Computed values

With r2SCAN, we obtain for an O vacancy with added N near the interface of amorphous SiO2 on amorphous InGaZnO4 (3.1 Å into the amorphous InGaZnO4 from interface 2) (remark: one site in one model; the glass itself may hold the carrier; the passivant doesn't stay bonded at the defect; includes a wider rearrangement of the stack; an unsure charge correction; its depth differs with its charge; the same calculation in HSE06 missed its lab check) a trap energy ET − EV for the +5/0 transition, with respect to the a-InGaZnO4 valence band of 0.94 eV and a trap energy ET − EV for the +5/-1 transition, with respect to the a-InGaZnO4 valence band of 0.96 eV.